DFT results

* Y$_{2}$TaRuSi$_{2}$ (yttrium tantalum ruthenium silicide) in P$\bar{4}$m2: r2SCAN average QTAIM atomic volume of Y 17.2 Å³, average QTAIM atomic volume of Ta 15.2 Å³, average QTAIM atomic volume of Ru 19.8 Å³, average QTAIM atomic volume of Si 24.1 Å³